When the gas-phase reaction ZnH(SH) → ZnH + SH is calculated with r2SCAN-D4//PBE0-D3(BJ) (remark: not checked against measurements), the bond strength as the dissociation enthalpy at T = 298 K is 355.1 kJ/mol. We ran ωB97M(2)//PBE0-D3(BJ) on the gas-phase reaction Sr(acnac)2 → Sr(acnac) + acnac (acnac: 4-methylamino-3-penten-2-onato) (remark: not checked against measurements) and found that its bond strength as the dissociation enthalpy at T = 298 K is 434.2 kJ/mol. We ran r2SCAN-D4//PBE0-D3(BJ) on the gas-phase reaction Cu(NEtMe) → Cu + NEtMe (remark: not checked against measurements) and found that its bond strength as the dissociation enthalpy at T = 298 K is 194.3 kJ/mol. When the gas-phase reaction AsMe2(NHtBu) → AsMe2 + NHtBu is calculated with r2SCAN-D4//PBE0-D3(BJ) (remark: not checked against measurements), the bond strength as the dissociation enthalpy at T = 298 K is 242.6 kJ/mol.